First-principles data

formula; space group; system; theory; result
Hf2Ni3Si4; Cmce; (110) facet, 4.8 Å film; r2SCAN; work function Φ 4.43 eV
H2P2ZrO6; P-3m1; sheet, 2 layers; PBE+D3(BJ); cleavage energy Ecl 0.29 J m-2